Simulation summary

formula  symmetry  functional  mean separation ⟨d⟩ between tin and its 6 closest neighbors [angstrom]
Ge1 O8 Si2 Sn1  P-1  GGA-PBEsol  2.027